Calculated properties

When CaNi2Ga2 (space group P4/nmm) is calculated with r²SCAN, the electron occupation of the 3d subshell per nickel atom is 8.9, the centre of gravity of the occupied Ni 3d states with respect to the Fermi energy is -1.87 eV, the electron occupation of the 4s subshell per gallium atom is 1.4, the centre of gravity of the occupied Ga 4s states with respect to the Fermi energy is -6.65 eV, the electron occupation of the 4p subshell per gallium atom is 2.6 and the centre of gravity of the occupied Ga 4p states with respect to the Fermi energy is -2.86 eV. We ran r²SCAN on LiSi2BO6 (space group P21) and found that its distance to the convex hull is 1 meV atom⁻¹, its crystal binding energy relative to isolated atoms is 6.26 eV atom⁻¹ and its density is 2.57 g/cc. We ran r²SCAN on Ni2As (space group Cmc21) and found that its reflectance at a wavelength of 450 nm is 48 %, its reflectance at a wavelength of 550 nm is 58 %, its reflectance at a wavelength of 633 nm is 59 % and its reflectance at a wavelength of 650 nm is 59 %. When CsPuMo2O8 (space group P-3m1) is calculated with r²SCAN shifted to the HSE06 gap, the refractive index n (λ → ∞) is 1.84, the electronic dielectric constant is 3.37, the real part of the complex refractive index at 589 nm is 1.92, the long-wavelength birefringence is 0.008, the Δn at 589 nm is 0.051 and the direct absorption onset at α = 1 μm⁻¹ is 2.70 eV. When NaSrInI4 (space group Imma) is calculated with r²SCAN+rVV10, the mean net atomic charge of Na from Bader analysis is 0.87 e, the mean net atomic charge of Sr from Bader analysis is 1.55 e, the mean net atomic charge of In from Bader analysis is 0.66 e and the mean net atomic charge of I from Bader analysis is -0.77 e. We ran r²SCAN on RbLi6TaO6 (space group R-3m) and found that its bulk/shear modulus ratio is 1.61, its vl is 6.28 km s⁻¹, its shear-wave speed cs is 3.66 km s⁻¹, its mean sound speed is 4.06 km s⁻¹, its Debye temp. is 559 K and its minimum phonon thermal conductivity is 1.6 W m-1 K-1. When BaMgCrF7 (space group P21/c) is calculated with HSE06, the theoretical lowest direct bandgap is 5.88 eV. When Zr3TiN (space group Pm-3m) is calculated with r²SCAN, the N_4d(EF) of Zr in states/(eV·Zr atom) is 0.43, the N_3d(EF) of Ti in states/(eV·Ti atom) is 0.99 and the N_2p(EF) of N in states/(eV·N atom) is 0.026. We ran r²SCAN on La2Co3Ga (space group Fmmm) and found that its mean net atomic charge of La from Bader analysis is 1.39 e, its mean net atomic charge of Co from Bader analysis is -0.72 e and its mean net atomic charge of Ga from Bader analysis is -0.62 e. When Sr2CoSnO6 (space group P4/mmm) is calculated with r²SCAN+U, the abs(CQ) for Co is 127 MHz, the maximum cobalt nuclear quadrupole resonance (NQR) frequency is 27.2 MHz, the EFG Vzz (Sn) is 8.66 ×10²¹ V/m² and the EFG asymmetry parameter η at the Sn site is 0.04. When YbMnGe (space group P-62m) is calculated with r²SCAN, the real part of the relative permittivity at 633 nm is 9.7 and the imaginary permittivity ε″ at 633 nm is 20. We ran r²SCAN on Sr2InIrO6 (space group Fm-3m) and found that its N(EF) including spin-orbit coupling is 0.26 per eV per atom. We ran r²SCAN on MoCo2B4 (space group Immm) and found that its second-order elastic constant C44 is 189 GPa, its second-order elastic constant C55 is 206 GPa and its second-order elastic constant C66 is 187 GPa. We ran r²SCAN on LiSbP2O7 (space group P21) and found that its mean Bader atomic volume of lithium is 3.3 Å^3, its mean Bader atomic volume of antimony is 17.6 Å^3, its mean Bader atomic volume of phosphorus is 2.9 Å^3 and its mean Bader atomic volume of oxygen is 17.3 Å^3. When Zr2Au4Zn3 (space group C2/m) is calculated with r²SCAN, the plasma frequency is 3.87 eV, the root-mean-square Fermi velocity is 4.97 ×10⁵ m/s, the bulk resistivity × electron mean free path is 17.8 ×10⁻¹⁶ Ω m², the ωp,min is 3.21 eV, the Drude plasma energy (maximum over directions) is 4.40 eV and the ρ × λ (best axis) is 14.3 ×10⁻¹⁶ Ω m². When KTmCdBr6 (space group P-31c) is calculated with r²SCAN+rVV10, the electron band mass is 0.81 m_e.